First-principles data

[HSE06@PBE] monoclinic SnGeSi10 (space group Cm), -2% biaxial strain in the (100) plane: calculated band-gap energy = 0.93 eV
[SevenNet-0+D3(BJ) (machine-learned potential)] orthorhombic NaPF4 (space group Cmcm): atomic volume = 15.3 Å³/atom